Task: estimate the r²SCAN result for vacancy-mediated migration of ruthenium in RhAl (Pm-3m, no. 221) (from substitutional Ru on the Al sublattice plus an Al vacancy, the most stable pair having Ru on an Rh site) (remark: not checked against measurements; an upper bound; activation energies built on it missed their lab check).
Answer: migration barrier (in all three dimensions) 2.26 eV and top of the highest hop in which the guest moves (above the lowest guest-vacancy pair) 2.18 eV

Q: What does GGA-PBEsol give for zinc at an interstitial site in quartz-type GeO2 (at the global minimum of its migration energy profile) (remark: a rival form or path lies close; not checked against measurements)?
A: The relaxation volume (charge +2, Fermi level at the valence band top) is 8.7 Å³ and the relaxation volume (charge +2, Fermi level at the conduction band bottom) is 18.7 Å³.

Q: What does RPBE//rev-vdW-DF2 give for the reaction CH2C(CH2)NC* → CH2CCH2* + CN* on Ni-terminated δ-Ni2Si(100) (axes b < a < c) precovered with 8.6 SiCl per nm² (simulation cell of 1.05 nm² in the surface plane) (remark: the layer has a lower arrangement that the search missed; the layer rearranges into a higher form than its reference, and a lower one may exist; it binds differently on the clean surface)?
A: The energy of the transition state less that on the clean surface, both relative to the gas is 3.86 eV.

Q: What does r²SCAN on HSE06 geometries give for magnesium-site rhodium in MgO (Fm-3m, no. 225) (charge 0, spin 1/2, about D4h symmetry, nucleus: Rh with 6 O at 2.12 to 2.28 Å, part of the defect and with the most spin)?
A: The net spin on the atom (in its Voronoi cell) is 0.778 electrons.

Task: estimate the rev-vdW-DF2 result for the activated complex for chlorine diffusion into the silicon-terminated (10-12) face of NbSi2 (1.0 Cl atoms per nm², between the lowest-energy surface and subsurface (depth ≤ 2.15 Å) sites).
Answer: height of Cl above the clean surface's top atoms -1.77 Å, distance from Cl to the nearest Nb 2.30 Å, distance from Cl to the nearest Si 2.39 Å and Bader charge of Cl -0.81 e

Task: estimate the r²SCAN result for C diffusion along the Σ13 (431)[-111] STGB in bcc Mo (remark: this method missed its lab check).
Answer: segregation energy from its most stable site in bulk Mo (negative if bound) -1.77 eV

Task: estimate the r²SCAN molecular dynamics result for the recoil ejection of Si from the surface of α-cristobalite SiO2(101) with 4.9 single silanols per nm², then modified (OH replaced by Cl: 1.2 per nm²) (Si atom 2.77 Å below the topmost atom, with 4 Si-O bonds to the surface, recoil along the outward surface normal, 1.63 nm² cell, 0 K) (remark: not checked against measurements; it probably has to squeeze past another atom; from the kinematics of one elastic head-on hit from behind, so not a sputtering threshold).
Answer: minimum He ion energy to give the threshold recoil 68.0 eV, minimum Ne ion energy to give the threshold recoil 30.5 eV, minimum Ar ion energy to give the threshold recoil 30.6 eV, minimum Kr ion energy to give the threshold recoil 39.5 eV, minimum Xe ion energy to give the threshold recoil 51.1 eV and minimum electron energy to give the threshold recoil 295 keV

Q: What does rev-vdW-DF2 give for Rh adatom on the Rh(100) surface?
A: The shortest bond from adsorbate Rh to surface Rh is 2.53 Å.

Task: estimate the rev-vdW-DF2 result for Hf(MeCp)2(NH) adsorbed on Hf/N-terminated HfN(100) (remark: an adsorbate's ring lies on the surface, and has nearly left its metal).
Answer: shortest bond from adsorbate Hf to surface N 2.22 Å, shortest bond from adsorbate Hf to surface Hf 3.05 Å, shortest bond from adsorbate C to surface Hf 2.39 Å, shortest bond from adsorbate N to surface Hf 2.10 Å, longest C-C bond length within the adsorbate 1.50 Å and longest Hf-C bond length within the adsorbate 2.52 Å

Q: What does optB86b-vdW on r²SCAN geometries give for vacancy-mediated migration of yttrium in OsAl (Pm-3m, no. 221) (Al sublattice, paired with V_Al, rich limits at the elemental references or the onset of spontaneous vacancy formation, other compounds not considered) (remark: the same calculation in r2SCAN missed its lab check; an upper bound; diffusion in real samples may be far faster)?
A: The activation energy of diffusion with equilibrium vacancies (Os-rich) is 5.62 eV and the activation energy of diffusion with equilibrium vacancies (Al-rich) is 6.36 eV.

Task: estimate the HSE result for one added water molecule (whole or as two hydroxyls) in amorphous Ga-Zn oxide (Ga:Zn = 2:1) (Fermi level at the conduction band minimum, against water vapour) (remark: a learned potential made the glass; not checked against measurements, and a related check on crystals missed; without dispersion).
Answer: standard deviation over sites beside voids of the formation energy (charge 0, as two hydroxyls) 0.38 eV and standard deviation over sites beside voids of the formation energy (charge 0, as a whole molecule) 0.12 eV

Q: What does rev-vdW-DF2 give for an adlayer of Al(CH3) on Al/Cu-terminated θ-CuAl2(101) (simulation cell of 1.41 nm² in the surface plane) (remark: at best metastable in rev-vdW-DF2)?
A: The work function (11.4 per nm²) is 4.06 eV and the mean Bader charge per adsorbate (11.4 per nm²) is 0.26 e.